{"compound": "the gas-phase ligand exchange CrO2Cl2 + Si2H6 → CrH(O)2Cl + SiH3SiH2Cl", "method": "PBE0-D3(BJ)//ωB97X-D3(BJ)", "remark": "not checked against measurements; a species has a lower, rearranged form", "ΔH of reaction at 298 K [kJ mol⁻¹]": 5.7}
{"compound": "gas-phase reaction Se(NEt2)2 → Se(NHEt)(NEt2) + C2H4", "method": "r²SCAN-D4//PBE0-D3(BJ)", "remark": "not checked against measurements", "enthalpy change of the reaction at 298 K [kJ mol⁻¹]": 81.9}
{"compound": "gas-phase reaction Ru(tmm)(CO)3 → Ru(tmm)(CO)2 + CO", "system": "tmm: trimethylenemethane", "method": "ωB97M-V//PBE0-D3(BJ)", "remark": "this method missed its lab check", "molar reaction enthalpy at 298 K [kJ mol⁻¹]": 177.1}
{"compound": "gas-phase reaction SiH3N(CH3)2 → HN(CH3)2 + SiH2", "method": "optB88-vdW//PBE0-D3(BJ)", "remark": "not checked against measurements", "molar reaction enthalpy at 298 K [kJ mol⁻¹]": 270.6}
{"compound": "gas-phase reaction Cu(OEt) → Cu(OH) + C2H4", "method": "r²SCAN-D4//PBE0-D3(BJ)", "remark": "not checked against measurements", "enthalpy change of the reaction at 298 K [kJ mol⁻¹]": 62.1}
{"compound": "gas-phase reaction CH3N(CH3)CH2C(CH3)O → CH3N(CH2)CH3 + CH3CO", "method": "rev-vdW-DF2//PBE0-D3(BJ)", "remark": "not checked against measurements", "molar reaction enthalpy at 298 K [kJ mol⁻¹]": 287.1}
{"compound": "gas-phase reaction RhCl(cod) + H2 → RhH(cod) + HCl", "system": "cod: 1,5-cyclooctadiene", "method": "ωB97M-V//PBE0-D3(BJ)", "remark": "not checked against measurements", "enthalpy change of the reaction at 298 K [kJ mol⁻¹]": 123.6, "Gibbs free energy change of the reaction at 298 K and 1 bar [kJ mol⁻¹]": 116, "Gibbs free energy change of the reaction at 500 K and 1 bar [kJ mol⁻¹]": 110, "Gibbs free energy change of the reaction at 700 K and 1 bar [kJ mol⁻¹]": 105}
{"compound": "gas-phase reaction Mo(cyclo[CH2CHCHCHCHCHCH])(CO)2 + SiH3OH → MoH(cyclo[CH2CHCHCHCHCHCH])(OSiH3)(CO)2", "system": "second reactant: a molecular model of a lone silanol, in its smallest model; surface modeled: silica", "method": "PW6B95-D3(BJ)//ωB97X-D3(BJ)", "remark": "not checked against measurements", "ΔH of reaction at 298 K [kJ mol⁻¹]": -67.6}
{"compound": "gas-phase ligand-exchange reaction Zn(C2H5)2 + BH3 → ZnH(C2H5) + BH2CH2CH3", "method": "CCSD(T)//ωB97X-D3(BJ)", "remark": "not checked against measurements", "ΔH of reaction at 298 K [kJ mol⁻¹]": -27.7}
{"compound": "gas-phase reaction InMe2(NHMe) → InHMe2 + HN=CH2", "method": "r²SCAN-D4//PBE0-D3(BJ)", "remark": "not checked against measurements", "enthalpy change of the reaction at 298 K [kJ mol⁻¹]": 131.1}
{"compound": "gas-phase ligand-exchange reaction WF6 + Zn(C2H5)2 → W(C2H5)F5 + Zn(C2H5)F", "method": "r²SCAN-D4//ωB97X-D3(BJ)", "remark": "not checked against measurements", "ΔH of reaction at 298 K [kJ mol⁻¹]": 45.3}
{"compound": "gas-phase reaction Li(hfac) + H2O → Li(OH) + Hhfac", "system": "hfac: hexafluoroacetylacetonato", "method": "ωB97M(2)//PBE0-D3(BJ)", "remark": "not checked against measurements", "enthalpy change of the reaction at 298 K [kJ mol⁻¹]": 179.0}
{"compound": "gas-phase reaction ZnCl2 → ZnCl + Cl", "method": "PBE0-D3(BJ)", "molar reaction enthalpy at 298 K [kJ mol⁻¹]": 422.0, "ΔS_reaction (T = 298 K, P = 1 bar) [J/(mol K)]": 136}
{"compound": "the gas-phase insertion TaI5 + SiCl2 → Ta(SiCl2I)I4", "method": "ωB97M-V//ωB97X-D3(BJ)", "remark": "this method missed its lab check on transition metals' reaction enthalpies; the bond is only partly broken in the product", "ΔH of reaction at 298 K [kJ mol⁻¹]": -126.0, "reaction Gibbs energy Δ_rG at 100 °C and 1 bar [kJ mol⁻¹]": -57.4, "reaction Gibbs energy Δ_rG at 200 °C and 1 bar [kJ mol⁻¹]": -38.2, "reaction Gibbs energy Δ_rG at 300 °C and 1 bar [kJ mol⁻¹]": -19.1, "reaction Gibbs energy Δ_rG at 400 °C and 1 bar [kJ mol⁻¹]": -0.1}
{"compound": "gas-phase reaction Al(CH3CH(CH2)CH3)F2 → AlHF2 + CH3C(CH2)CH3", "method": "optB88-vdW//PBE0-D3(BJ)", "remark": "not checked against measurements", "molar reaction enthalpy at 298 K [kJ mol⁻¹]": 98.2}
{"compound": "gas-phase reaction ZnI2 → Zn + I2", "method": "PBE0-D3(BJ)", "remark": "not checked against measurements", "molar reaction enthalpy at 298 K [kJ mol⁻¹]": 274.3, "ΔS_reaction (T = 298 K, P = 1 bar) [J/(mol K)]": 112}